Se5S3 (space group P1), at 2 GPa by HSE06+D3 => frequency of the lowest Γ-point optical mode (negative values denote imaginary frequencies) 34.10 cm-1
orthorhombic Ta₅NbN₁₀ (space group Amm2) by PET-OMat-S (machine-learned potential) => cell volume per atom 13.1 Å³ per atom
α-Ti (space group P63/mmc), +1.2% biaxial strain in the (10-10) plane by AM05 => average DOS within approximately ±0.2 eV of the Fermi level 1.165 states/eV per atom, mean Fermi velocity ⟨vF⟩ 2.635 10⁵ m/s, E(ε) − E(0) 2.607 meV/atom, average in-plane normal stress (+ tensile, − compressive) 2.334 GPa
hexagonal RbAgSe (space group P6₃/mmc) by PET-MAD-S 1.6 (machine-learned potential) => enthalpy of formation -0.83 eV/atom
trigonal Ba₃Al₂MoO₉ (space group P3̄m1), under 4 GPa by HSE06 hybrid DFT => frequency of the lowest Γ-point optical mode (negative values denote imaginary frequencies) 103.7 cm-1
hexagonal LiSnN (space group P6₃mc), fixed LiGeN cell by r²SCANh => calculated band gap Eg 1.00 eV
orthorhombic Pt₂AgB (space group Cmmm) by PET-MAD-S 1.6 (machine-learned potential) => enthalpy of formation -0.08 eV/atom
cubic aluminum phosphate (AlPO₄) (space group F4̄3m), fixed AlVO₄ cell by B1WC => calculated direct band gap 5.997 eV
cubic silicon monotelluride (SiTe) (space group Fm3̄m) by r²SCAN+rVV10 => theoretical density 5.412 g/cm3, avg. NN distance rNN 2.880 Å, cell length a 5.760 Å, shortest Si nearest-neighbor distance 2.880 Å
TiCrRu5Ir (space group Amm2), at 12 GPa by PET-OMat-S (machine-learned potential) => cell volume per atom 13.3 Å³ per atom
orthorhombic NbRuIrCo (space group Pmmm), under 4.5 GPa by r2SCAN meta-GGA => first-shell Ru bond distance (max.) 2.690 Å, volumetric strain -1.479 %
tetragonal CaAgCuSi₂ (space group I4̄m2), under 6 GPa by HISS => calculated band gap Eg 0.00 eV
tetragonal Rb₂TaSCl₅ (space group I4mm) by PET-MAD-S 1.6+D3(BJ) (machine-learned potential) => K0 18 GPa
orthorhombic LaHfC (space group Pmmn) by optB88-vdW => cell volume per atom 21.4 Å³ per atom
rhombohedral AuIrS₂ (space group R3̄m) by TPSSh => calculated band gap Eg 1.81 eV
cubic AuNiIn (space group F4̄3m) by r2SCAN meta-GGA => frequency of the lowest Γ-point optical mode (negative values denote imaginary frequencies) 116.7 cm-1